Task: estimate the harmonic transition-state theory on optB88-vdW//rev-vdW-DF2 result for the reaction Ru(C2H5)Cp(CO)2* + O* → Ru(C2H5)Cp(CO)* + CO2* on Ru(0001) precovered with 7.5 O per nm² (1.59 nm² cell) (remark: the same calculation in rev-vdW-DF2 missed its lab check on clean surfaces' barriers; an adsorbed state may be short-lived; the barrier may be too low, as DFT didn't follow the whole path; may be too fast, as any rise to the separated fragments isn't counted).
Answer: base-10 logarithm of the per-site forward rate constant in s⁻¹ at 200 °C and unit coverages -2.4, base-10 logarithm of the per-site forward rate constant in s⁻¹ at 300 °C and unit coverages 0.4 and base-10 logarithm of the per-site forward rate constant in s⁻¹ at 400 °C and unit coverages 2.3

Task: estimate the harmonic transition-state theory on optB88-vdW//rev-vdW-DF2 result for bond scission in SiBrI* yielding SiI* + Br* on Si-terminated TiSi(210) (axes chosen so that b < c < a) (remark: the same calculation in rev-vdW-DF2 missed its lab check on barriers).
Answer: lg(k_fwd/s⁻¹) at 200 °C 11.6, lg(k_fwd/s⁻¹) at 300 °C 11.8, lg(k_fwd/s⁻¹) at 400 °C 12.0 and 300 °C reverse rate constant per site at unit coverages, log10(k/s⁻¹) 12.2

Q: What does harmonic transition-state theory on RPBE//rev-vdW-DF2 give for the reaction RuCp2* → Ru(cyclo[CCHCHCHCH])(Cp)* + H* on Al-terminated RuAl(100) precovered with 22.3 Ru per nm² (1.61 nm² cell) (remark: it may split as it lands; the barrier may be far too high, as the path may not begin at the reactant's lowest pose; the program warned about an electronic state; the search may have missed a lower arrangement of the layer; may be too fast, as any rise to the separated fragments isn't counted)?
A: The lg(k_fwd/s⁻¹) at 200 °C is -0.4, the lg(k_fwd/s⁻¹) at 300 °C is 1.9 and the lg(k_fwd/s⁻¹) at 400 °C is 3.5.

Q: What does harmonic transition-state theory on rev-vdW-DF2 give for the reaction CHC* → CH* + C* on Al/Sc-terminated Al3Sc(111) precovered with 13.8 Al per nm² (1.16 nm² cell) (remark: this method missed its lab check on clean surfaces' barriers; the barrier may be too high, as the path starts above the reactants' lowest state)?
A: The lg(k_fwd/s⁻¹) at 200 °C is 4.1, the lg(k_fwd/s⁻¹) at 300 °C is 5.7, the lg(k_fwd/s⁻¹) at 400 °C is 6.9 and the 300 °C reverse rate constant per site at unit coverages, log10(k/s⁻¹) is -2.7.

Q: What does harmonic transition-state theory on r2SCAN+rVV10//rev-vdW-DF2 give for the reaction Ti(CH3)Cl* → Ti(CH3)* + Cl* on Al-terminated Al3Ti(110) (remark: the same calculation in rev-vdW-DF2 missed its lab check on barriers; the program warned about an electronic state)?
A: The lg(k_fwd/s⁻¹) at 200 °C is 2.1, the lg(k_fwd/s⁻¹) at 300 °C is 4.0, the lg(k_fwd/s⁻¹) at 400 °C is 5.3 and the 300 °C reverse rate constant per site at unit coverages, log10(k/s⁻¹) is 10.5.

Q: What does harmonic transition-state theory on RPBE//rev-vdW-DF2 give for the reaction CH3C(NH)NH2* → CH3C(N)NH2* + H* on Co(0001)?
A: The lg(k_fwd/s⁻¹) at 200 °C is 5.0, the lg(k_fwd/s⁻¹) at 300 °C is 6.4, the lg(k_fwd/s⁻¹) at 400 °C is 7.5, the 300 °C reverse rate constant per site at unit coverages, log10(k/s⁻¹) is -3.3 and the log10 of the fraction of gas-phase collisions with the surface that lead to reaction at 300 °C is -11.4.

Task: estimate the harmonic transition-state theory on RPBE//rev-vdW-DF2 result for the reaction AlCl3F* → AlCl2F* + Cl* on Al/Ir-terminated IrAl(110).
Answer: lg(k_fwd/s⁻¹) at 200 °C 5.5, lg(k_fwd/s⁻¹) at 300 °C 6.8, lg(k_fwd/s⁻¹) at 400 °C 7.7 and 300 °C reverse rate constant per site at unit coverages, log10(k/s⁻¹) 3.0

Q: What does harmonic transition-state theory on rev-vdW-DF2 give for the reaction Ir(EtCp)(chd)* + O* → Ir(EtCp)* + cyclo[CH(O)CHCH2CH2CHCH]* on Ir(211) (chd: 1,3-cyclohexadiene) (remark: this method missed its lab check on barriers; the path may rise further; the barrier may be too low, as DFT didn't follow the whole path; a much lower path may exist; only an estimate, as no saddle converged)?
A: The base-10 logarithm of the per-site forward rate constant in s⁻¹ at 200 °C and unit coverages is -14.7, the base-10 logarithm of the per-site forward rate constant in s⁻¹ at 300 °C and unit coverages is -9.6, the base-10 logarithm of the per-site forward rate constant in s⁻¹ at 400 °C and unit coverages is -6.1 and the 300 °C reverse rate constant per site at unit coverages, log10(k/s⁻¹) is -8.4.

Task: estimate the harmonic transition-state theory on RPBE//rev-vdW-DF2 result for the reaction Mo((CH3)3CN)2(N(CH3)2)2* → Mo((CH3)3CN)(N(CH3)2)2* + (CH3)3CN* on Si-terminated tetragonal MoSi2(112) precovered with 15.7 Si per nm² (1.65 nm² cell) (remark: the surface itself rearranges; the layer rearranges into a lower form than its reference; the search may have missed a lower arrangement of the layer; the layer is metastable; only an estimate, as no saddle converged; may be too fast, as any rise to the separated fragments isn't counted).
Answer: lg(k_fwd/s⁻¹) at 200 °C -6.1, lg(k_fwd/s⁻¹) at 300 °C -3.0, lg(k_fwd/s⁻¹) at 400 °C -0.7 and log10 of the fraction of gas-phase collisions with the surface that lead to reaction at 300 °C -22.2

Task: estimate the harmonic transition-state theory on optB88-vdW//rev-vdW-DF2 result for the reaction RhF* → Rh* + F* on Rh(111) precovered with 23.8 B per nm² (1.01 nm² cell) (remark: the same calculation in rev-vdW-DF2 missed its lab check on clean surfaces' barriers; the surface itself rearranges; a bond is so stretched that an adsorbate may be little more than its pieces; the layer rearranges into a lower form than its reference; the layer has a lower arrangement that the search missed; the saddle has no imaginary mode on a rigid slab; counts from the reactant's rearranged layer).
Answer: lg(k_fwd/s⁻¹) at 200 °C 10.7, lg(k_fwd/s⁻¹) at 300 °C 11.0 and lg(k_fwd/s⁻¹) at 400 °C 11.3

Task: estimate the harmonic transition-state theory on RPBE//rev-vdW-DF2 result for the elementary step N2H4* + F* → NH2NH* + HF* on Mo(110) (remark: a lower minimum lies just before the saddle).
Answer: base-10 logarithm of the per-site forward rate constant in s⁻¹ at 200 °C and unit coverages 5.0, base-10 logarithm of the per-site forward rate constant in s⁻¹ at 300 °C and unit coverages 6.3 and base-10 logarithm of the per-site forward rate constant in s⁻¹ at 400 °C and unit coverages 7.2

Task: estimate the harmonic transition-state theory on r2SCAN+rVV10//rev-vdW-DF2 result for CH3CO(ads) → CH3C(ads) + O(ads) on the Cu(111) surface (remark: the same calculation in rev-vdW-DF2 missed its lab check on barriers).
Answer: lg(k_fwd/s⁻¹) at 200 °C -4.4, lg(k_fwd/s⁻¹) at 300 °C -1.6, lg(k_fwd/s⁻¹) at 400 °C 0.4 and 300 °C reverse rate constant per site at unit coverages, log10(k/s⁻¹) 5.0

Q: What does harmonic transition-state theory on r2SCAN+rVV10//rev-vdW-DF2 give for Cl transfer from adsorbed SiH2Cl2 to the Si/Ti-terminated C54-TiSi2(131) surface (unit cell with a < b < c) to give SiH2Cl* and Cl* (remark: the same calculation in rev-vdW-DF2 missed its lab check on barriers; it probably has a faster way to split)?
A: The lg(k_fwd/s⁻¹) at 200 °C is 7.9, the lg(k_fwd/s⁻¹) at 300 °C is 8.8, the lg(k_fwd/s⁻¹) at 400 °C is 9.4, the 300 °C reverse rate constant per site at unit coverages, log10(k/s⁻¹) is -2.3 and the log10 of the fraction of gas-phase collisions with the surface that lead to reaction at 300 °C is 0.0.

Q: What does harmonic transition-state theory on optB88-vdW//rev-vdW-DF2 give for the formation of CCCC* and adsorbed atomic carbon from CCCCC* on silicon-terminated IrSi(011) in the b < a < c cell setting (remark: the same calculation in rev-vdW-DF2 missed its lab check on barriers)?
A: The lg(k_fwd/s⁻¹) at 200 °C is 0.6, the lg(k_fwd/s⁻¹) at 300 °C is 2.9, the lg(k_fwd/s⁻¹) at 400 °C is 4.5 and the 300 °C reverse rate constant per site at unit coverages, log10(k/s⁻¹) is 10.2.

Q: What does harmonic transition-state theory on optB88-vdW//rev-vdW-DF2 give for H loss from CHNH2* to give CNH2* and H* on the N-terminated (10-11) facet of epsilon-TaN (remark: the same calculation in rev-vdW-DF2 missed its lab check on barriers)?
A: The lg(k_fwd/s⁻¹) at 200 °C is 4.0, the lg(k_fwd/s⁻¹) at 300 °C is 5.6, the lg(k_fwd/s⁻¹) at 400 °C is 6.7 and the 300 °C reverse rate constant per site at unit coverages, log10(k/s⁻¹) is 2.1.

Task: estimate the harmonic transition-state theory on RPBE//rev-vdW-DF2 result for the reaction MoO2(HBr)(NH2)Br* → MoO2(NH2)Br* + HBr* on Mo/N-terminated β-Mo2N(001) (remark: the barrier may be far too high, as the path may not begin at the reactant's lowest pose; no saddle, as the path falls straight to the products).
Answer: lg(k_fwd/s⁻¹) at 200 °C -19.1, lg(k_fwd/s⁻¹) at 300 °C -13.6, lg(k_fwd/s⁻¹) at 400 °C -9.8 and 300 °C reverse rate constant per site at unit coverages, log10(k/s⁻¹) -13.7

Task: estimate the harmonic transition-state theory on r2SCAN+rVV10//rev-vdW-DF2 result for the reaction Ni(CH2CHCH2)2* → Ni(CH2CHCH2)(CH2CCH2)* + H* on Si-terminated NiSi2(111) (remark: the same calculation in rev-vdW-DF2 missed its lab check on barriers; the barrier may be too low, as DFT didn't follow the whole path).
Answer: lg(k_fwd/s⁻¹) at 200 °C -1.0, lg(k_fwd/s⁻¹) at 300 °C 1.6, lg(k_fwd/s⁻¹) at 400 °C 3.4, 300 °C reverse rate constant per site at unit coverages, log10(k/s⁻¹) 2.1 and log10 of the fraction of gas-phase collisions with the surface that lead to reaction at 300 °C 0.0

Task: estimate the harmonic transition-state theory on r2SCAN+rVV10//rev-vdW-DF2 result for the reaction Ni(tmeda)(CH3)Cl* + H* → Ni(tmeda)Cl* + CH4* on Al/Ni-terminated NiAl(110) (tmeda: tetramethylethylenediamine) (remark: the same calculation in rev-vdW-DF2 missed its lab check on barriers; a bond is so stretched that an adsorbate may be little more than its pieces; a lower minimum lies just before the saddle).
Answer: base-10 logarithm of the per-site forward rate constant in s⁻¹ at 200 °C and unit coverages 11.1, base-10 logarithm of the per-site forward rate constant in s⁻¹ at 300 °C and unit coverages 11.3 and base-10 logarithm of the per-site forward rate constant in s⁻¹ at 400 °C and unit coverages 11.5

Q: What does harmonic transition-state theory on RPBE//rev-vdW-DF2 give for the reaction SiN(CH3)2* → N(CH3)2* + Si* on Si-terminated PtSi(011) (axes b < a < c)?
A: The lg(k_fwd/s⁻¹) at 200 °C is 11.7, the lg(k_fwd/s⁻¹) at 300 °C is 11.9, the lg(k_fwd/s⁻¹) at 400 °C is 12.1 and the 300 °C reverse rate constant per site at unit coverages, log10(k/s⁻¹) is 7.5.

Task: estimate the harmonic transition-state theory on optB88-vdW//rev-vdW-DF2 result for the reaction CH3CH* → CH2CH* + H* on Sc/Si-terminated ScSi(010) (axes c < a < b) (remark: the same calculation in rev-vdW-DF2 missed its lab check on barriers).
Answer: lg(k_fwd/s⁻¹) at 200 °C 9.1, lg(k_fwd/s⁻¹) at 300 °C 9.7, lg(k_fwd/s⁻¹) at 400 °C 10.1 and 300 °C reverse rate constant per site at unit coverages, log10(k/s⁻¹) 5.0

Task: estimate the harmonic transition-state theory on RPBE//rev-vdW-DF2 result for *TaBr5 + *SiI3 → *TaBr4 + *SiBrI3 on Si-terminated TaSi2(10-12) (remark: the barrier may be far too high, as the path may not begin at the reactant's lowest pose; only an estimate, as no saddle converged).
Answer: base-10 logarithm of the per-site forward rate constant in s⁻¹ at 200 °C and unit coverages -0.1, base-10 logarithm of the per-site forward rate constant in s⁻¹ at 300 °C and unit coverages 2.2, base-10 logarithm of the per-site forward rate constant in s⁻¹ at 400 °C and unit coverages 3.8 and 300 °C reverse rate constant per site at unit coverages, log10(k/s⁻¹) 4.5

Q: What does harmonic transition-state theory on RPBE//rev-vdW-DF2 give for SiCH2CHCH2* dissociation to CH2CHCH2* + Si* on Ni-terminated δ-Ni2Si(100) (cell axes ordered b < a < c)?
A: The lg(k_fwd/s⁻¹) at 200 °C is 1.9, the lg(k_fwd/s⁻¹) at 300 °C is 3.9 and the lg(k_fwd/s⁻¹) at 400 °C is 5.3.

Task: estimate the harmonic transition-state theory on rev-vdW-DF2 result for the reaction SiH2N(CH3)2* → SiHN(CH3)2* + H* on Si-terminated Mo5Si3(110) (remark: this method missed its lab check on barriers; the barrier may be too low, as DFT didn't follow the whole path).
Answer: lg(k_fwd/s⁻¹) at 200 °C 6.0, lg(k_fwd/s⁻¹) at 300 °C 7.3, lg(k_fwd/s⁻¹) at 400 °C 8.2 and 300 °C reverse rate constant per site at unit coverages, log10(k/s⁻¹) 5.4

Q: What does harmonic transition-state theory on optB88-vdW//rev-vdW-DF2 give for Hf(NH3)Cl2* dissociation into HfCl2* and NH3* on the Hf/N-terminated HfN(100) surface (remark: the same calculation in rev-vdW-DF2 missed its lab check on barriers; the program warned about an electronic state)?
A: The lg(k_fwd/s⁻¹) at 200 °C is 4.4, the lg(k_fwd/s⁻¹) at 300 °C is 5.9, the lg(k_fwd/s⁻¹) at 400 °C is 6.9 and the 300 °C reverse rate constant per site at unit coverages, log10(k/s⁻¹) is 5.7.

Task: estimate the harmonic transition-state theory on optB88-vdW//rev-vdW-DF2 result for the reaction Rh(PF3)* → Rh* + PF3* on Si-terminated MnP-type RhSi(011) (axes b < a < c) (remark: the same calculation in rev-vdW-DF2 missed its lab check on barriers).
Answer: lg(k_fwd/s⁻¹) at 200 °C -3.1, lg(k_fwd/s⁻¹) at 300 °C -0.4, lg(k_fwd/s⁻¹) at 400 °C 1.5 and 300 °C reverse rate constant per site at unit coverages, log10(k/s⁻¹) 5.6

Task: estimate the harmonic transition-state theory on rev-vdW-DF2 result for cyclo[CH(SiCl)CHCHCHCH]* + * → cyclo[CH(Si)CHCHCHCH]* + Cl* on CoSi(100) (Co/Si-terminated) (remark: this method missed its lab check on barriers; the saddle has no imaginary mode on a rigid slab; the saddle is mainly another motion than the bond's breaking).
Answer: lg(k_fwd/s⁻¹) at 200 °C 7.6, lg(k_fwd/s⁻¹) at 300 °C 8.5, lg(k_fwd/s⁻¹) at 400 °C 9.2 and 300 °C reverse rate constant per site at unit coverages, log10(k/s⁻¹) 11.3

Q: What does harmonic transition-state theory on RPBE//rev-vdW-DF2 give for dissociation of adsorbed CH2N into HCN* and H* on Al-terminated Al3Ta(110)?
A: The lg(k_fwd/s⁻¹) at 200 °C is -1.8, the lg(k_fwd/s⁻¹) at 300 °C is 0.9 and the lg(k_fwd/s⁻¹) at 400 °C is 2.8.

Task: estimate the harmonic transition-state theory on optB88-vdW//rev-vdW-DF2 result for cyclo[CH2CH2CH2CH2CH2]* + * → cyclo[CH2CH2CH2CH2CH]* + H* on CoAl(110) (Al/Co-terminated) (remark: the same calculation in rev-vdW-DF2 missed its lab check on barriers).
Answer: lg(k_fwd/s⁻¹) at 200 °C 5.9, lg(k_fwd/s⁻¹) at 300 °C 7.2, lg(k_fwd/s⁻¹) at 400 °C 8.0, 300 °C reverse rate constant per site at unit coverages, log10(k/s⁻¹) 8.0 and log10 of the fraction of gas-phase collisions with the surface that lead to reaction at 300 °C -4.1

Task: estimate the harmonic transition-state theory on RPBE//rev-vdW-DF2 result for the reaction CH3O* → CH3* + O* on Pt(111).
Answer: lg(k_fwd/s⁻¹) at 200 °C -1.5, lg(k_fwd/s⁻¹) at 300 °C 1.1, lg(k_fwd/s⁻¹) at 400 °C 2.9 and 300 °C reverse rate constant per site at unit coverages, log10(k/s⁻¹) -2.8

Q: What does harmonic transition-state theory on optB88-vdW//rev-vdW-DF2 give for the reaction Ti(CH3CH(CH3)O)(NH)* → Ti(CH3CH(CH3)OH)N* on N/Ti-terminated TiN(100) (remark: the same calculation in rev-vdW-DF2 missed its lab check on barriers)?
A: The lg(k_fwd/s⁻¹) at 200 °C is -11.5, the lg(k_fwd/s⁻¹) at 300 °C is -7.3, the lg(k_fwd/s⁻¹) at 400 °C is -4.3 and the log10(k_rev/s⁻¹) at 300 °C is 10.9.

Q: What does harmonic transition-state theory on r2SCAN+rVV10//rev-vdW-DF2 give for the reaction Rh(Me-amd)* + H* → Rh* + HMe-amd* on Al/Rh-terminated RhAl(110) (HMe-amd: N,N'-dimethylacetamidine, Me-amd: N,N'-dimethylacetamidinate) (remark: the same calculation in rev-vdW-DF2 missed its lab check on barriers; the saddle is only one stage's, and another may be higher; a lower path, on which other bonds change too, may exist; DFT didn't follow the whole path)?
A: The base-10 logarithm of the per-site forward rate constant in s⁻¹ at 200 °C and unit coverages is -2.2, the base-10 logarithm of the per-site forward rate constant in s⁻¹ at 300 °C and unit coverages is 0.5, the base-10 logarithm of the per-site forward rate constant in s⁻¹ at 400 °C and unit coverages is 2.5 and the 300 °C reverse rate constant per site at unit coverages, log10(k/s⁻¹) is 7.3.